Calculated properties

Crystal & Symmetry & Theory & Formation energy from the elements [eV per atom] \\
\hline
N$_2$ScV & P6$_3$/mmc, No. 194 & DFT-r2SCAN & -1.70 \\
BGaS$_4$Zn & I$\bar{4}$, No. 82 & r²SCANh & -0.78 \\
Br$_4$Cl$_2$Mg$_3$ & Imma, No. 74 & r²SCAN+rVV10 & -1.88 \\
Rb3Sb2 & P4/mbm & r²SCAN+rVV10 & -0.47 \\